DFT results

transition-state theory on optB88-vdW//r²SCAN+rVV10 run on methylated amorphous SiO2 (a model of SiOCH), with 2.8 Si-CH3 and 1.4 OH per nm², carrying the product of Ru(chd)(CO)3 → Ru(chd)(CO)2* + CO, reaction Ru(chd)(CO)2* + H2 → Ru(chd)(CO)2(H2) (which leaves the surface), in-plane cell area 1.45 nm², pressure of the gas 10 Pa (remark: not checked against measurements; one patch of a glass that a learned potential made; the slab may have a lower form) finished: log10 of the site-normalised net rate (s⁻¹) at 150 °C, parallel reactions not considered = 1.2, log10 of the site-normalised net rate (s⁻¹) at 250 °C, parallel reactions not considered = 1.9, log10 of the site-normalised net rate (s⁻¹) at 350 °C, parallel reactions not considered = 2.4, log10 of the site-normalised net rate (s⁻¹) at 450 °C, parallel reactions not considered = 2.7
rev-vdW-DF2 run on S substituting for Co at the coincidence interface of Si-terminated CoSi2(111) with two sheets of graphene, 1 solute per 1.10 nm², 3:7 surface-cell coincidence, twist 10.9°, graphene strain 0.1% and 0.1% (remark: not checked against measurements; an idealized interface, with no sites tried inside the graphene; the solute relaxes over 1 Å off that site) finished: E_seg,min (from a substitutional site in bulk CoSi₂, negative if bound) = -1.70 eV
PBEsol on r²SCAN geometries run on silicon carbide (SiC) (P6₃mc, hexagonal), slip by 1/3[-12-10] on (10-10), cut between adjacent atomic planes with a spacing of 1.78 Å (remark: not checked against measurements) finished: unstable stacking energy, atoms relaxed only perpendicular to the fault plane = 3847 mJ/m²
r²SCAN+rVV10 run on a free-standing (001) film of 5 cation layers cut from α-PbO2-type (Pbcn) TiO2, indexed on a 4.5 × 5.5 × 4.9 Å cell, bare (remark: not checked against measurements) finished: effective coordination number in cation layer 1 from the surface, averaged over both faces = 4.3, effective coordination number in cation layer 2 from the surface, averaged over both faces = 5.7, effective coordination number in cation layer 3 from the surface, averaged over both faces = 5.4
r²SCAN with half a core hole run on a-InGaZnO (In:Ga:Zn = 4:1:1), O atom (neighbours Ga at 1.87 Å (which has 5 O), In at 2.10 Å (6 O), In at 2.10 Å (5 O); 2.39 Å from the defect) at an O vacancy (charge +2; the missing O was bonded to 3 In and 1 Zn; nearest metals In at 2.4 Å, In at 2.4 Å, In at 2.5 Å, Zn at 2.5 Å and Zn at 3.2 Å), smeared by 1 eV, energy axis anchored to the peak position measured for ZnO (remark: such values missed their lab check; a learned potential made the glass) finished: O K-edge absorption threshold (taken at a cross-section of 0.25 Mb) = 531.95 eV, center of mass of the O K-edge XAS spectrum between 528 and 548 eV = 538.89 eV, E_peak (O K-edge XAS, peak 1 of 4) = 534.3 eV, energy of the 2nd of 4 maxima in the oxygen K-edge X-ray absorption spectrum = 536.3 eV, position of the 3rd of 4 oxygen K-edge X-ray absorption peaks = 539.1 eV, E_peak (O K-edge XAS, peak 4 of 4) = 546.3 eV
TASK on r²SCAN geometries run on P42/mnm phase of SnO₂ in which silicon substitutes for 3.12% of the tin atoms (8.6×10²⁰ dopants per cm³), neutral dopants on a regular lattice, r2SCAN cell of the dopant-free crystal, SOC off (remark: not checked against measurements) finished: free-carrier-to-dopant ratio n_free/N_dop (carriers in host bands) = 0.00
HSE06 on r²SCAN geometries run on a-InGaZnO (In:Ga:Zn = 5:1:6), In atom (bonded to 6 O; 3.51 Å from the defect) at an O vacancy holding two H (charge 0; as two H on metals; the missing O was bonded to 1 In, 1 Ga and 1 Zn; nearest metals Zn at 1.9 Å, Ga at 1.9 Å, In at 2.3 Å, Zn at 3.4 Å and Zn at 3.5 Å) (remark: such values missed their lab check, which had only other elements; a learned potential made the glass) finished: indium-115 quadrupolar coupling C_Q = 247 MHz
rev-vdW-DF2 run on SiIN(CH₃)₂/Mo₃Si(110) (Si-terminated) finished: net Bader charge of the adsorbate = -0.17 e, Δφ on adsorption at 1.35 nm² per adsorbate = -0.15 eV, highest-frequency harmonic mode of the adsorbate = 3024 cm⁻¹
LAK on r²SCAN geometries run on a-InGaZnO₄ cooled at a rate of 270 × 10¹² K/s, H atom (neighbours Zn at 1.68 Å (which has 4 O), Zn at 1.70 Å (4 O); nearest O at 2.40 and 2.42 Å) at interstitial H (charge 0; as H on metal; nearest metals Zn at 1.7 Å, Zn at 1.7 Å, Zn at 2.6 Å, Zn at 2.7 Å and Zn at 3.0 Å) (remark: a learned potential made the glass; this form is never the stable one in HSE06) finished: ¹H isotropic hyperfine coupling constant = 515 MHz, weakest principal hyperfine coupling to the hydrogen-1 nucleus = 514 MHz, ¹H A-tensor principal value (middle by absolute value) = 514 MHz, principal value of A(¹H) with the largest magnitude = 516 MHz
r²SCAN+rVV10//rev-vdW-DF2 run on reaction NiCl2* + Si* → NiCl* + SiCl* on Ni/Si-terminated NiSi(111) (remark: this method puts whole depositions too far uphill) finished: reaction energy E_rxn, non-interacting separate adsorbates = -0.35 eV
r²SCAN+rVV10 run on amorphous Si3N4 with 4.3 NH2 and 4.3 NH per nm², reaction MeSO3H → CH3SO3* + H* (MeSO3H = methanesulfonic acid), 1.16 nm² cell (remark: not checked against measurements; its edge-sharing tetrahedra may be unusually reactive; one patch of a glass that a learned potential made; the slab has a lower form) finished: energy of the adsorbed products relative to the separated reactants = -1.86 eV
transition-state theory on optB88-vdW//r²SCAN+rVV10 run on clean ruthenium (0001) surface, reaction HfCp(OMe)3 → C8H13HfO3* + H* (by C-H scission; HfCp(OMe)3 = (cyclopentadienyl)trimethoxohafnium) at a full inhibitor layer of butanethiol (bound by BuSH → C4H9S* + ½ H2; 5.7 per nm²), in-plane cell area 1.57 nm², pressure of the gas 10 Pa (remark: not checked against measurements; from a constrained structure, not a true saddle; the inhibitors move aside, over an unknown barrier; with estimated vibrations) finished: kB T² d ln k/dT for the reaction from the adsorbed state at 250 °C = 4.07 eV, log10 of the surface reaction rate constant relative to the adsorbed state, k in s⁻¹, T = 250 °C = -30.8, log10 γ (γ = reaction probability per collision) at 250 °C = -43.4
RPBE on rescaled rev-vdW-DF2 geometries run on substitutional W impurity at a lattice site 4.7 Å beneath the (111) surface of Al (remark: the same calculation in rev-vdW-DF2 missed its lab check on pure metals) finished: substitutional formation energy E_form (W supplied by solid tungsten, Al removed to solid aluminum) = -0.36 eV
r2SCAN run on cadmium telluride (CdTe) (F4̄3m, cubic), slip by 1/2[1-10] on (111), on the shuffle plane, slip plane compressed equibiaxially by 2% finished: modulus of the Burgers vector for this slip = 4.544 Å
PBEsol run on pseudomorphic Ti/Rh(110) (remark: the same calculation in r2SCAN+rVV10 missed its lab check on wetting) finished: energy per atom to add ML 1, referenced to strain-free bulk metal (negative if wetting) = -1.55 eV, layer 2 addition energy per atom, relative to the equilibrium bulk metal = 0.41 eV, layer 3 addition energy per atom, relative to the equilibrium bulk metal = -0.05 eV, excess surface energy of the monolayer-covered substrate over the bare substrate, bulk-metal reference = -2.45 J m⁻², Eb per atom at 1 ML vs. free atoms (positive = bound) = 7.37 eV, E_buried − E_overlayer per film atom, for the first monolayer under the top substrate layer = -0.42 eV
ωB97M-V/SMD//B3LYP-D4 run on first intermediate in the aqueous cleavage of the Si-Si bond of Si(OH)F2-SiH3 (a cluster model of silicon) by HF2⁻, 3 further explicit waters, etchant at 1 mol/L, associative path; at this point: adduct finished: Si–Si(leaving group) Wiberg bond index = 0.88, intrinsic atomic orbital partial charge on the central silicon atom = 1.65 e, IAO partial charge of the leaving silicon atom = 0.26 e
HSE06 run on NaAuGe (Imm2, orthorhombic), crystal structure from r²SCAN, cell edges a, b, c in order of increasing length finished: Sharvin conductance per unit area through the (001) plane = 0.386 ×10¹⁵ S/m², Sharvin conductance per unit area through the (100) plane = 0.498 ×10¹⁵ S/m², Sharvin conductance per unit area through the (010) plane = 0.279 ×10¹⁵ S/m², Sharvin conductance per unit area through the (110) plane = 0.442 ×10¹⁵ S/m², Sharvin conductance per unit area through the (101) plane = 0.477 ×10¹⁵ S/m², Sharvin conductance per unit area through the (011) plane = 0.340 ×10¹⁵ S/m²
RPBE on rescaled r²SCAN geometries run on molybdenum disilicide (MoSi₂) (I4/mmm, tetragonal), free-standing 0.8 nm diameter [100] nanowire, Mo₄Si₈ per period, 12 atoms in total (remark: not checked against measurements) finished: formation energy per atom relative to the parent bulk crystal at 0 K = 0.984 eV atom⁻¹, energy relative to bulk, normalised to the nominal surface area (T = 0 K) = 2.31 J m⁻²
HSE06 run on a-InGaZnO (In:Ga:Zn = 2:1:1), O vacancy (charge +1; the missing O was bonded to 3 In and 1 Zn; nearest metals In at 2.0 Å, Zn at 2.1 Å, In at 2.3 Å, In at 2.3 Å and In at 3.7 Å) (remark: not checked against measurements; a learned potential made the glass; it may ionize in a larger cell) finished: energy relative to the average of the states with one more and one fewer electron (positive means this form is never stable) = 0.46 eV
HSE06 run on wurtzite AlN (P63mc), vacancy of Al, charge -2, spin 1/2, about Cs symmetry, nucleus: Al with 4 N at 1.80 to 1.93 Å, 3.76 Å from the atom with the most spin, mean of 4 alike finished: quadrupole coupling constant CQ(²⁷Al) = -9.38 MHz, η_EFG = 0.12, net unpaired spin inside the atomic Voronoi polyhedron = -0.001 electrons
HSE06 run on interstitial C near the interface of SiO₂ with the ±c faces of 4H-SiC, 2.2 Å inside the a-SiO₂ layer, measured from interface 2 with the C-face (0001̄) of 4H-SiC, charge +2: bonded to 2 O + 1 Si, charge -2: bonded to 1 O + 2 Si (remark: one site in one model) finished: integrated spin density in charge state -1 = 1 μB, length of the shortest bond formed by the C atom, with O, charge state -1 = 1.388 Å, q_IAO(C), charge state -1 = -0.48 e, maximum Hirshfeld spin moment on a single atom (C), charge state -1 = 0.56 μB
rev-vdW-DF2//r²SCAN+rVV10 run on Si(100) (2×1) reconstructed surface with every dimer atom capped by one Cl, butanethiol adsorbed, surface cell area 1.18 nm² (remark: not checked against measurements) finished: energy of molecular adsorption, with negative values meaning bound = -0.33 eV
rev-vdW-DF2 with HSE06 band edges run on alpha-germanium telluride, Si substituting for Te (Si_{Te}), chemical potentials referenced to the elemental phases (remark: not checked against measurements) finished: defect formation energy with EF halfway between the VBM and CBM = 0.92 eV, most stable charge state with the Fermi level at midgap = -2 e
HISS run on O-site N dopant in amorphous InGaZnO (In/Ga/Zn = 1/1/4), O site, first shell in the undefected cell: 2 Ga at 1.84, 1.88 Å + 2 Zn at 2.02, 2.25 Å (remark: a learned potential made the glass; not checked against measurements, and a related check on crystals missed; a single hole may be bound too weakly; one site in one model; includes a lasting rearrangement of the glass) finished: Ec − ε(-1/0) = 1.36 eV, ε(-1/0) − Ev = 1.88 eV